* Cu₂HgSnTe₄ in I4̄2m: HISS calculated widest gap near the Fermi level 0.647 eV, calculated gap between filled and empty levels 0.647 eV